Simulation summary

Formula & Space group & System & Functional & Remark & Lowest optical phonon at the zone centre (negative if imaginary) [cm⁻¹] \\
\hline
cubic MoMg₆ & Fm3̄m, no. 225 & - & LDA & - & -41.53 \\
tetragonal carbon dioxide & P4₂/mnm, no. 136 & 1.5 GPa & PBEsol+D3 & - & 120.6 \\
orthorhombic CoPdPt & Imm2, no. 44 & - & MACE-MPA-0 (machine-learned potential) & - & 100.3 \\
tetragonal Co₃Ni₅ & I4̄m2, no. 119 & - & GGA-PBEsol & - & 164.1 \\
tetragonal TaMnAl₂ & P4/mmm, no. 123 & - & HSEsol & doubtful: it relaxed to a cell whose proportions differ from the given one's by over 8% & 124.3 \\
cubic Cs₂NaYbI₆ & Fm3̄m, no. 225 & - & SevenNet-0 (machine-learned potential) & - & -32.39 \\
monoclinic Ag₄Zn₂TiGeS₈ & C2, no. 5 & - & SevenNet-0 (machine-learned potential) & - & 35.14 \\
tetragonal Y₄SiSe₃ & I4/mmm, no. 139 & - & PET-OMat-S (machine-learned potential) & - & 78.59 \\
NbW8 & I4/mmm & - & GFN1-xTB (tight binding) & - & 89.01 \\
monoclinic Pt₂ZnSi₂ & C2/m, no. 12 & - & GGA-PBEsol & - & 59.87 \\
Ta3WTi2C6 & P-3m1 & - & MACE-MPA-0 (machine-learned potential) & - & 27.71 \\
hexagonal Au₂SnSb & P6̄m2, no. 187 & - & vdW-DF2 & - & 41.55 \\